Simulation summary

Compound, Space group, Case, Method, Remark, Result
HfIn2MgO6, R3, "neutral In vacancy (V_In) (site 1 of 2), 40 atoms per supercell", rev-vdW-DF2+SOC, -, net spin magnetization integrated over the cell 2.998 Bohr magnetons; maximum local spin moment 0.497 Bohr magnetons; largest magnitude of the atomic orbital moment μL 0.006 Bohr magnetons
Al3As2P, I-4m2, -, r²SCAN, -, a 3.966 angstrom; c-axis length 16.82 angstrom
NaCl-type cadmium selenide, -, "Si incorporated on the Se sublattice (Si_Se), sublattice concentration 1/16", r²SCAN, "doubtful: the average over energy may be far from the value at the Fermi level itself, and can even change the other way", density of electronic states g(E) within roughly 0.4 eV on either side of the Fermi level 0.251 states/eV per atom
C5HfNbTi3, R3m, -, SG4, -, density of electronic states g(E) within roughly 0.4 eV on either side of the Fermi level 0.227 states/eV per atom
Ag2Ba4Mg, P63/mmc, "Cu incorporated on the Ag sublattice (Cu_Ag), sublattice concentration 1/12", r²SCAN, -, density of electronic states g(E) within roughly 0.4 eV on either side of the Fermi level 0.912 states/eV per atom
Sr2CaAg2, P4/mbm, "neutral Ag-on-Ca antisite, 30-atom cell", r²SCAN, -, mean radial shift ⟨Δr⟩ of the defect's first neighbours (negative if inward) 0.079 angstrom; largest host-atom relaxation distance 0.201 angstrom
Nb2Pd2Pt, Cmcm, -, r²SCAN, -, mean separation ⟨d⟩ between palladium and its 12 closest neighbors 2.835 angstrom
La5Pb3S, P63/mcm, "neutral Pb vacancy (V_Pb), pure-element reservoirs, 36-atom supercell", PBEsol, -, formation energy 2.80 eV
MgS3Zn2, P63mc, "neutral Mg self-interstitial (Mg_i), 36 atoms per supercell", optB88-vdW, -, calculated largest eigenvalue gap in the neighborhood of the Fermi level 0.970 eV; calculated energy gap between occupied and unoccupied states 0.850 eV
Ga3HfZn3, R-3m, "Cd incorporated on the Ga sublattice (Cd_Ga), sublattice concentration 1/12", PBEsol, -, energy of substitution 0.83 eV
Pd3Pt12V, P4/mmm, -, HSE06, -, ΔEf -0.18 eV atom⁻¹
SeSiTh, I4/mmm, -, r²SCAN, -, a 4.003 angstrom; c-axis length 17.74 angstrom
CsBeBr3, Cmc21, "S substituting for Br (next to 2 Be), 1 in 18", DSH, doubtful, calculated largest eigenvalue gap in the neighborhood of the Fermi level 4.220 eV
Pt2PdB, Cmcm, "(100) surface, 6.7 Å film", PBEsol, -, surface formation energy 1.78 J/m²
TaW3(010), Immm, d_slab = 6.7 Å, HSE06, doubtful: it includes the strain energy of another functional's geometry, surface formation energy 3.71 J/m²
CuPd2Sn4(10-11), R-3m, d_slab = 3.7 Å, PBEsol, doubtful, density of electronic states g(E) within roughly 0.2 eV on either side of the Fermi level 0.695 states/eV per atom